Computed values

The Ge(Si)-Va(Si) associate in c-Si (charge +1, spin 1/2, about Cs symmetry, nucleus: Si with 3 Si at 2.34 to 2.37 Å, 3.86 Å from the atom with the most spin, mean of 2 alike) was studied in r2SCAN on HSE06 geometries (remark: sensitive to the k-mesh; rough, as it's sensitive to the k-mesh; the isotropic part lacks core polarization), where its isotropic hyperfine interaction with the ²⁹Si nucleus equals -27.1 MHz and its axial spin-dipolar term b of the ²⁹Si A-tensor (A∥ = a_iso + 2b) equals -1.53 MHz.